First-principles data

[PBEsol] AlMoTi2N2 in Imm2, no. 44, at 12 GPa (remark: without LO-TO splitting): maximum zone-center phonon frequency (no LO-TO splitting) = 717 cm⁻¹
[MACE-MPA-0+D3(BJ) (machine-learned potential)] CaO4Br2 in Ccce, no. 68: Hill shear modulus = 14.32 GPa, VRH Young's modulus = 34.52 GPa, Poisson's ratio (Voigt–Reuss–Hill average) = 0.205
[SevenNet-l3i5 (machine-learned potential)] AgRuGa in Pmmm: E_f = 0.1 eV atom⁻¹
[PBEsol] BaP3 in P2_1/c, no. 14: V/N = 24 Å³ per atom